## gas-phase silylation Ru(CH3)Cp(CO)2 + Si2H6 → Ru(SiH3)Cp(CO)2 + SiH3CH3
PW6B95-D3(BJ)//ωB97X-D3(BJ) results
remark: not checked against measurements
reaction enthalpy at 298 K: -124.6 kJ/mol

## gas-phase reaction CH3CHNC(CH3)NC(CH2)CH3 → CH3CHNCNC(CH2)CH3 + CH3
RPBE//PBE0-D3(BJ) results
remark: not checked against measurements
reaction enthalpy at 298 K: 271.2 kJ/mol

## gas-phase reaction Hf(NHiPr)(NMe2)3 → Hf(NH2)(NMe2)3 + propene
PBE0-D3(BJ) results
remark: not checked against measurements
reaction enthalpy at 298 K: 79.3 kJ/mol
reaction entropy at 298 K and 1 bar: 199 J/(mol K)

## gas-phase ligand exchange Rh(C2H4)2Cp + Al(CH3)3 → Rh(C2H4)2(CH3) + Al(CH3)2Cp
r2SCAN-D4//ωB97X-D3(BJ) results
remark: not checked against measurements
reaction enthalpy at 298 K: 118.1 kJ/mol

## the gas-phase reaction Al(CH3CH(CH2)CH3)2(CH2CHCH2) → Al(CH3CH(CH2)CH3)(CH2CHCH2) + CH3CH(CH2)CH3
PBE0-D3(BJ) results
remark: not checked against measurements
reaction enthalpy at 298 K: 296.1 kJ/mol
reaction entropy at 298 K and 1 bar: 204 J/(mol K)

## gas-phase reaction ZnMe(OMe) → ZnHMe + HCHO
r2SCAN-D4//PBE0-D3(BJ) results
remark: not checked against measurements
reaction enthalpy at 298 K: 131.6 kJ/mol

## gas-phase reaction Zn(NiPr2)2 → Zn(NHiPr)(NiPr2) + propene
ωB97M(2)//PBE0-D3(BJ) results
remark: not checked against measurements
reaction enthalpy at 298 K: 80.6 kJ/mol

## gas-phase reaction Ir(C2H4)2Cp → Ir(C2H4)2 + Cp
CCSD(T)//PBE0-D3(BJ) results
remark: not checked against measurements
reaction enthalpy at 298 K: 371.3 kJ/mol

## gas-phase reaction TeHCl → Te + HCl
ωB97M(2)//PBE0-D3(BJ) results
remark: not checked against measurements; spin-orbit coupling is treated only roughly
reaction enthalpy at 298 K: 90.0 kJ/mol

## gas-phase reaction LaCp3 + NH3 → LaCp2(NH2) + CpH
r2SCAN-D4//PBE0-D3(BJ) results
remark: not checked against measurements
reaction enthalpy at 298 K: 128.6 kJ/mol

## gas-phase reaction MoCl5 + Si(NH2)(OSiH3)3 → Mo(NH2)Cl4 + SiCl(OSiH3)3, second reactant: a molecular model of an amino group on oxide; surface modeled: silicon oxynitride
CCSD(T)//ωB97X-D3(BJ) results
remark: not checked against measurements
reaction enthalpy at 298 K: -55.5 kJ/mol

## gas-phase reaction Ti(N(CH3)2)2Cl2 → Ti(N(CH3)2)Cl2 + N(CH3)2
rev-vdW-DF2//PBE0-D3(BJ) results
remark: not checked against measurements
reaction enthalpy at 298 K: 331.6 kJ/mol

## gas-phase ligand-exchange reaction MoBr₄ + AlCl₃ → MoBr₃Cl + AlBrCl₂
r2SCAN-D4//ωB97X-D3(BJ) results
remark: not checked against measurements
reaction enthalpy at 298 K: 8.5 kJ/mol

## the gas-phase reaction Mo(OiPr)5 → MoH(OiPr)4 + Me2CO
ωB97M(2)//PBE0-D3(BJ) results
remark: not checked against measurements
reaction enthalpy at 298 K: 171.7 kJ/mol

## gas-phase reaction ZrMe4 + HF → ZrMe3F + CH4
ωB97M(2)//PBE0-D3(BJ) results
remark: not checked against measurements
reaction enthalpy at 298 K: -241.7 kJ/mol

## gas-phase reaction cyclo[C(CH2CH3)CH2CH2CH2CH2CH] → cyclo[C(CHCH2)CH2CH2CH2CH2CH] + H2
RPBE//PBE0-D3(BJ) results
remark: not checked against measurements
reaction enthalpy at 298 K: 90.0 kJ/mol

## the gas-phase silylation TiBr4 + Si2H6 → Ti(SiH3)Br3 + SiH3Br
CCSD(T)//ωB97X-D3(BJ) results
remark: not checked against measurements
reaction enthalpy at 298 K: 75.3 kJ/mol

## gas-phase reaction Al(CH2CHCH2)(C2H5)2 → Al(C2H5)2 + CH2CHCH2
PBE0-D3(BJ) results
remark: not checked against measurements
reaction enthalpy at 298 K: 277.9 kJ/mol
reaction entropy at 298 K and 1 bar: 181 J/(mol K)

## the gas-phase oxidative addition IrCl(CO)2 + SiH2Cl2 → Ir(SiH2Cl)Cl2(CO)2
r2SCAN-D4//ωB97X-D3(BJ) results
remark: the same calculation in ωB97M-V missed its lab check on transition metals' reaction enthalpies
reaction enthalpy at 298 K: -79.3 kJ/mol

## gas-phase reaction Sb(OMe)3 + NH3 → Sb(NH2)(OMe)2 + MeOH
ωB97M-V//PBE0-D3(BJ) results
remark: not checked against measurements
reaction enthalpy at 298 K: 31.2 kJ/mol
Gibbs energy of reaction at 298 K and 1 bar: 26 kJ/mol
Gibbs energy of reaction at 500 K and 1 bar: 21 kJ/mol
Gibbs energy of reaction at 700 K and 1 bar: 16 kJ/mol

## gas-phase reaction Be(OiPr)2 → BeH(OiPr) + Me2CO
PBE0-D3(BJ) results
remark: not checked against measurements
reaction enthalpy at 298 K: 188.9 kJ/mol
reaction entropy at 298 K and 1 bar: 170 J/(mol K)

## gas-phase reaction SnH3(nPr) → SnH2 + C3H8
PBE0-D3(BJ) results
remark: not checked against measurements
reaction enthalpy at 298 K: 58.3 kJ/mol
reaction entropy at 298 K and 1 bar: 144 J/(mol K)

## gas-phase reaction SiI3N(C(CH3)(NCH(CH3)2))(CH(CH3)2) → SiI3NHCH(CH3)2 + CH3CH(CH3)NCCH2
RPBE//PBE0-D3(BJ) results
remark: not checked against measurements
reaction enthalpy at 298 K: 59.1 kJ/mol

## gas-phase ligand exchange Ti(N(CH3)2)4 + Si2H6 → TiH(N(CH3)2)3 + CH3N(CH3)SiH2SiH3
PW6B95-D3(BJ)//ωB97X-D3(BJ) results
remark: not checked against measurements
reaction enthalpy at 298 K: 54.7 kJ/mol

## gas-phase reaction ZnH(OEt) → ZnH(OH) + C2H4
r2SCAN-D4//PBE0-D3(BJ) results
remark: not checked against measurements
reaction enthalpy at 298 K: 56.4 kJ/mol

## gas-phase reaction BHI2 → BHI + I
r2SCAN+rVV10//PBE0-D3(BJ) results
remark: not checked against measurements
reaction enthalpy at 298 K: 330.6 kJ/mol

## gas-phase ligand exchange MoH2Cp2 + AlCl3 → MoHCp2Cl + AlHCl2
ωB97M-V//ωB97X-D3(BJ) results
remark: not checked against measurements
reaction enthalpy at 298 K: 83.8 kJ/mol
Gibbs energy of reaction at 100 °C and 1 bar: 80.4 kJ/mol
Gibbs energy of reaction at 200 °C and 1 bar: 79.6 kJ/mol
Gibbs energy of reaction at 300 °C and 1 bar: 78.9 kJ/mol
Gibbs energy of reaction at 400 °C and 1 bar: 78.1 kJ/mol

## the gas-phase reaction PtI2 → PtI + I
optB88-vdW//PBE0-D3(BJ) results
remark: not checked against measurements; spin-orbit coupling is treated only roughly
reaction enthalpy at 298 K: 259.7 kJ/mol

## gas-phase reaction Ga(iBu)3 → GaH(iBu)2 + Me2C=CH2
ωB97M-V//PBE0-D3(BJ) results
remark: not checked against measurements
reaction enthalpy at 298 K: 98.0 kJ/mol
Gibbs energy of reaction at 298 K and 1 bar: 40 kJ/mol
Gibbs energy of reaction at 500 K and 1 bar: -1 kJ/mol
Gibbs energy of reaction at 700 K and 1 bar: -43 kJ/mol

## gas-phase reaction Al(CH3CH(CH3)O)(CH3)2 → Al(CH3)3 + CH3CHO
rev-vdW-DF2//PBE0-D3(BJ) results
remark: not checked against measurements
reaction enthalpy at 298 K: 171.4 kJ/mol

## gas-phase ligand-exchange reaction TiBr₄ + AlH₃ → TiHBr₃ + AlH₂Br
CCSD(T)//ωB97X-D3(BJ) results
remark: not checked against measurements
reaction enthalpy at 298 K: 16.7 kJ/mol

## the gas-phase reaction Al(CH3CH(CH2)CH3)2(EtCp) → Al(CH3CH(CH2)CH3)(EtCp) + CH3CH(CH2)CH3
r2SCAN+rVV10//PBE0-D3(BJ) results
remark: not checked against measurements
reaction enthalpy at 298 K: 281.8 kJ/mol